Zr10Sn3Bi3 (space group P-62m); DFT-r2SCAN; crystallographic density D_x 8.45 g/cm³
La4RhAsTe2 (space group P2/m, No. 10); r²SCAN+rVV10; crystallographic density D_x 6.60 g/cm³
YMgZr2Ir4 (space group R-3m, No. 166); DFT-r2SCAN; crystallographic density D_x 12.5 g/cm³
Ba3AuBi3 (space group Imm2, No. 44); r²SCAN+rVV10; crystallographic density D_x 7.71 g/cm³
Ba5Pd2 (space group C2/c, No. 15); DFT-r2SCAN (remark: elastically unstable); crystallographic density D_x 4.97 g/cm³
Cs8Sb2Te (space group Immm, No. 71); r²SCAN+rVV10; crystallographic density D_x 4.36 g/cm³
PbCo2(HPO4)(PO4)(OH)·H2O (space group P2_1/m, No. 11); r²SCAN+U; crystallographic density D_x 4.78 g/cm³
Y2Ni4InSn3 (space group P-4m2, No. 115); DFT-r2SCAN; crystallographic density D_x 7.69 g/cm³
MgCuZn3 (space group Cmcm); DFT-r2SCAN (remark: elastically unstable); crystallographic density D_x 6.14 g/cm³
BaSrBiInO6 (space group F-43m, No. 216); DFT-r2SCAN; crystallographic density D_x 7.23 g/cm³
SrLa6In5 (space group Immm, No. 71); DFT-r2SCAN; crystallographic density D_x 6.39 g/cm³
Chevrel-phase SnMo6S8; DFT-r2SCAN; crystallographic density D_x 5.57 g/cm³